LDA gives BaMgS2O8 (R-3) an average electronic part of the relative permittivity of 2.765, a direction-averaged n(0) of 1.663 and a signed birefringence (nε − nω) of -0.032.